Calculated properties

## Mg2CdZnO4 in P3m1, +2.4% biaxial strain in the (11-20) plane
DFT-LDA results
strain energy: 7.267 meV/atom
average in-plane normal stress (+ tensile, − compressive): 4.031 GPa

## monoclinic ScNbNi2 in Pm, +2.4% uniaxial strain along [100], other dimensions held
PET-OMat-S (machine-learned potential) results
strain energy: 3.859 meV/atom
uniaxial stress σ (positive in tension): 3.137 GPa

## cubic WS3 in Pm-3m, +2.4% biaxial strain in the (111) plane
PET-OMAD-S (machine-learned potential) results
strain energy: 8.380 meV/atom
average in-plane normal stress (+ tensile, − compressive): 2.280 GPa

## triclinic ordered ZrBr1.5Cl2.5 in P1, -1% biaxial strain in the (001) plane
PBE+D3(BJ) results
strain energy: 0.639 meV/atom
average in-plane normal stress (+ tensile, − compressive): -0.272 GPa

## rhombohedral NaLiTaNbO6 in R3, +3.6% biaxial strain in the (0001) plane, other dimensions held
PET-MAD-S 1.6+D3(BJ) (machine-learned potential) results
strain energy: 22.25 meV/atom
average in-plane normal stress (+ tensile, − compressive): 7.824 GPa

## In2GaAlO6 in P-6m2, +3.6% biaxial strain in the (0001) plane, other dimensions held
PBE+D3(BJ) results
strain energy: 34.33 meV/atom
average in-plane normal stress (+ tensile, − compressive): 11.93 GPa

## cubic CsRbSnI6 in F-43m, +0.75% biaxial strain in the (111) plane
DFT (PBEsol) results
strain energy: 0.344 meV/atom
average in-plane normal stress (+ tensile, − compressive): 0.171 GPa

## hexagonal Ni6As2P in P-6, +0.75% biaxial strain in the (0001) plane
DFT (PBEsol) results
strain energy: 0.869 meV/atom
average in-plane normal stress (+ tensile, − compressive): 1.566 GPa